Simulation summary

Calculations on a shorted capacitor of polar (Pca21) ZrO2 (111) between Ru(0001) electrodes (6 cation planes thick, hcp Ru strained to fit the film, abrupt single-domain model, polarization counted from cubic fluorite, with 1/2 O removed and 1/2 N added for each outermost cation at its top interface, polarized toward the top interface) with TASK on r2SCAN+rVV10 geometries (remark: not checked against measurements) yield a top-contact Schottky barrier for electrons minus that of the stoichiometric contact of -0.47 eV.

With r2SCAN ΔSCF, we obtain for a Ga atom (neighbours O at 1.80, 1.87, 1.87 and 1.88 Å; nearest metal Ga at 3.15 Å; 2.41 Å from the defect) at interstitial H (charge +1; as a hydroxyl; nearest metals Zn at 2.3 Å, Zn at 2.4 Å, Ga at 2.4 Å, Ga at 2.5 Å and In at 3.0 Å) in non-crystalline In–Ga–Zn oxide with [In]:[Ga]:[Zn] = 2:3:1 (remark: not checked against measurements; a learned potential made the glass; without the cell's charged background, about 0.2 eV higher per unit of positive charge) a Ga 2p core-level binding energy shift relative to the Ga average in the defect-free film of 0.39 eV.

With hybrid DFT (HSE06), we obtain for a vacant Si site near the SiO2/Si(001) interface (structural model 3) (2.1 Å on the Si side of interface 1, site bonded to 4 Si atoms) (remark: one site in one model; shallow levels aren't counted; the defect moves or rebonds away from this site; includes a wider rearrangement of the stack; its rebonding leaves an atom further out short of a bond) an energetically favored charge state with EF at the VBM of silicon of 1 e and a stable charge state at the Si CBM of -1 e.

Calculations on antipolar orthorhombic (Pbca) Hf0.5Zr0.5O2 doped with 12.5 cat.% La, charge-compensated by oxygen vacancies on 3.12% of the O sites (in-plane cell vectors of the polar phase's (111) plane scaled by -2% biaxial strain, own orientation of lowest energy, one special quasi-random Hf14Zr14La4O62 cell) with r2SCAN+rVV10 yield a cell volume normalised by the number of cation sites of 34.04 Å3 and an average in-plane normal stress, (σ1 + σ2)/2, tension positive of -6.3 GPa.

Calculations on Ga_Si near the interface of the SiO2-capped polar faces of GaN (2.0 Å into the amorphous SiO2 from interface 2, the N face, (000-1), of GaN against SiO2, at a site bonded to 1 N + 3 O, Fermi level at the VBM of GaN, against α-Ga and Si) with DFT (r2SCAN) (remark: one site in one model; not checked against measurements) yield a ΔHf (q = +1) of 4.42 eV, a ΔHf (q = 0) of 4.05 eV and a ΔHf (q = -1) of 4.68 eV.

With hybrid DFT (HSE06), we obtain for N_O-H complex near the a-Al2O3/a-InGaZn4O7 interface (distance from interface 1 into the amorphous InGaZn4O7: 2.2 Å) (remark: one site in one model; a metastable level; the glass itself may hold the carrier; the passivant doesn't stay bonded at the defect; its depth differs with its charge; this method missed its lab check) a +2/+1 CTL referenced to the VBM of amorphous InGaZn4O7 of 0.48 eV.

Calculations on the band of the O-H stretch of weakly hydrogen-bonded OH bonded to Si (the 3rd highest in wavenumber of 3 such; one mode per cell) at the reacting site after the step O-H* + HfI4 → O-HfI3* + HI on (101)-oriented alpha-cristobalite SiO2 with 4.9 Q3 Si-OH surface sites per nm² (slab model with a cell area of 1.6 nm²) with r2SCAN+rVV10 (remark: not checked against measurements; the product may have lower forms) yield an IIR per cell (E ⊥ surface) of 120 km/mol.

With RPBE//rev-vdW-DF2, we obtain for adsorbed SiH3SiH2SiH2 on the Si-terminated (10-12) surface of TaSi2 at a preadsorbed Si coverage of 11.8 atoms nm⁻² (periodic surface cell of 1.53 square nanometres) (remark: the same calculation in rev-vdW-DF2 missed its lab check on clean surfaces) a formation energy with SiH4(g) and H2(g) as reference states of -0.14 eV.